DFT results

Calculations on YAl2B28 in P1 with r2SCAN yield a nearest-neighbour spacing d(B–B) of 1.72 angstrom, a shortest Al–B bond length of 2.02 angstrom and a shortest Y–B bond length of 2.48 angstrom.

Calculations on InTaI6 (indium tantalum iodide) in C2/m, monoclinic with r²SCAN+rVV10 yield an interband imaginary permittivity ε″ at 3 eV of 4.7 and an interband imaginary permittivity ε″ at 5 eV of 4.3.